Crystal	Space group	Method	Result
monoclinic MnZr$_{3}$N$_{5}$	P2$_{1}$/c, no. 14	r²SCAN+rVV10	net magnetic moment μ 0.00 μB per atom
monoclinic AlHf$_{3}$N$_{5}$	Pm, no. 6	DFT-r2SCAN	density 9.29 g/cc; energy above the lowest-energy combination of other phases 40 meV/atom; cohesive energy per atom 6.96 eV atom⁻¹; electronic density of states at the Fermi level N(E$_{F}$) 0.05 per eV per atom